Compound, Symmetry, Method, Remark, E_form [eV atom⁻¹]
BaAgAl2, R-3m, vdW-DF-C09, -, -0.24
Mg2Sc2Ti, I4/mmm, PET-OMAD-S (machine-learned potential), doubtful: it relaxed to a cell whose proportions differ from the given one's by over 8%, 0.00
Cs3ScF6, Fm-3m, PBEsol, -, -3.30
TaV3Ni4, Pmm2, MS0, -, -0.18
Au2GeO3, Imm2, HSE06, -, -0.47
Al2SnGeO7, Cm, HSE06, -, -2.30
CuPS3, P42/mnm, WC, doubtful: it includes the strain energy of another functional's geometry, -0.26
Pb2SrCaS4, P2/m, PET-MAD-S 1.6 (machine-learned potential), -, -1.58
WRuCoAl9, R3, SOGGA, doubtful: it includes the strain energy of another functional's geometry, -0.23
WV2CrN4, Cmmm, r2SCAN, -, -0.80
MnCo5Tl6, Cmmm, optPBE-vdW, doubtful: it includes the strain energy of another functional's geometry, 0.66
ZnTaVO6, Cm, HSE06, -, -2.40